Computed values

When rupture of the W–O bond of WO2(OH)-OWO2OH (a molecular model of WO3) on attack by acetic acid in water (3 additional explicit water molecules, 1 M etchant, pathway in which the metal first binds the incoming group) is calculated with LC-ωPBE-D3(BJ)/SMD//B3LYP-D4 (remark: this method missed its lab check; no saddle was found, so a constrained structure stands in for it; includes the metal's uptake of water; the metal may hold too few waters; forms with a further bridge, which can be much lower, were left out), the ΔG(separated reactants → W-O cleavage TS3) at 25 °C is 16.7 kJ/mol.